Calculations on tetragonal AlCaSr₂ (P4/mmm, no. 123) with r2SCAN meta-GGA yield a N(E_F) of 0.78 per eV per atom.
Calculations on rhombohedral Au₄MgCa₂Ba (R-3m, no. 166) with r2SCAN meta-GGA yield a N(E_F) of 0.57 per eV per atom.